First-principles data

According to PET-OMat-S (machine-learned potential), FeTa4Zn in P4/mcc, #124 (remark: without LO-TO splitting) has an ω_max(Γ) of 318 cm⁻¹.
At the DFT (PBEsol) level, Hf5Fe4Ga in P4/mmm (remark: without LO-TO splitting) shows an ω_max(Γ) of 236 cm⁻¹.
At the DFT (PBEsol) level, CuIn4Y5 in P4/mmm, #123 (remark: without LO-TO splitting) shows an ω_max(Γ) of 155 cm⁻¹.
According to MACE-MPA-0 (machine-learned potential), C3O2Ti6 in C2/m, #12 (remark: without LO-TO splitting) has an ω_max(Γ) of 621 cm⁻¹.
At the rVV10 level, ClHOTh in R-3m, #166 (remark: without LO-TO splitting) shows an ω_max(Γ) of 1284 cm⁻¹.
According to DFT (PBEsol), Co2NiRh in P3m1, #156 (remark: without LO-TO splitting) has an ω_max(Γ) of 304 cm⁻¹.
At the DFT (PBEsol) level, BInP2 in R3m, #160 (remark: without LO-TO splitting) shows an ω_max(Γ) of 722 cm⁻¹.
At the DFT (PBEsol) level, Bi2K3Na3 in P3m1, #156 (remark: without LO-TO splitting) shows an ω_max(Γ) of 154 cm⁻¹.